Calculated properties

compound, system, theory, remark, result
adsorbate-free Rh(111), "C atom (bonded to 3 C and Ru; C-C 1.43 to 1.49 Å, C-Ru 2.21 Å) of intact adsorbed Ru(EtCp)2, surface coverage 1.01 nm⁻²", RPBE ΔSCF on r2SCAN+rVV10 geometries, "not checked against measurements; partly dissociated, with a bond stretched by over 18%", "core-level C 1s binding-energy shift (relative to C bonded to 3 C and Ru in gaseous Ru(EtCp)2, after adding the adsorbate-free surface's work function) -0.25 eV"
adsorbate-free Ru(0001), "C atom (bonded to 3 H and C) of intact adsorbed BuNH2, surface coverage 0.99 nm⁻²", PBEsol ΔSCF on r2SCAN+rVV10 geometries, not checked against measurements, "core-level C 1s binding-energy shift (relative to C bonded to 3 H and C in gaseous BuNH2, after adding the adsorbate-free surface's work function) -0.97 eV"